Simulation summary

[PBE+D3(BJ)] monoclinic silver(II,III) oxide (Ag3O4) (space group #14), (010) slab, 4.6 Å film: DOS near E_F (about ±0.2 eV) = 0.870 states/eV per atom
[RPBE] alpha-quartz SiO2 (space group P3121), (0001) surface, 7.3 Å film: conduction band minimum below the vacuum level = 4.7 eV [experiment: SiO2 (amorphous): electron affinity = 0.9 eV (300 K, approximate)]
[GFN1-xTB (tight binding)] hexagonal titanium molybdenum tungsten selenide (Ti3Mo2WSe12) (space group #189) (remark: doubtful: it relaxed to a cell whose proportions differ from the given one's by over 8%): mean atomic volume = 19 Å^3/atom
[PBE+D3(BJ)] trigonal GeSSe (space group #156), nanosheet, 1 layer (remark: doubtful): conduction band minimum below the vacuum level = 5.9 eV
[r²SCAN] rhombohedral copper chromium disulfide (CuCrS2) (space group #160), neutral Cr on the Cu site (Cr(Cu)), 28-atom cell: net spin magnetic moment per cell = 24 μB, max. atomic spin moment m_s = 3.242 μB
[GGA-PBEsol] EuGe2-type CaSi2 (space group P-3m1), (11-20) surface, 15.5 Å film: vacuum work function = 4.0 eV
[PBE0@PBE] orthorhombic antimony selenide (Sb2Se3) (space group #62), nanosheet, 2 layers: computed electronic band gap = 1.8 eV [experiment: bulk Sb2Se3 (Pnma): band gap = 1.15 eV]
[PBEsol+D3(BJ)] GaBP2 (space group R3m), neutral P-on-B antisite, 28-atom cell, from the pure elements (remark: doubtful: it includes the strain energy of another functional's geometry): E_f = 0.9 eV
[PET-OMAD-S (machine-learned potential)] triclinic Mg2H4MoWO10 (space group #1): G_Hill = 29.03 GPa, isotropic Young's modulus in the Voigt–Reuss–Hill (VRH) scheme = 74.10 GPa, Γ-point frequency of the computational cell's topmost phonon branch = 3458 cm^-1, mixing energy relative to MgH2MoO5 and MgH2WO5 in the P-1 structure = 0.007 meV per atom, polycrystalline Poisson's ratio ν (Hill average) = 0.276, aggregate compressional wave velocity V_P = 4.941 km/s
[GGA-PBEsol] beta-tin nitride (space group #176): cell parameter a = 8.814 angstrom, cell parameter along the c axis = 3.429 angstrom, volumetric mass density = 5.933 g/cc, mean NN distance = 2.026 angstrom, separation of the closest pair of atoms = 2.021 angstrom [experiment: Sn3N4 (γ, spinel, Fd-3m): density = 7.42 g/cm³]
[r²SCAN] nickel phosphorus trisulfide (NiPS3), nanosheet (remark: not the ground state): magnetic moment per atom = 0.4 μB per atom
[PBE+D3(BJ)] rhombohedral ScSbSe2Te (space group #160), nanosheet, 2 layers: cleavage energy E_cl = 0.6 J m⁻²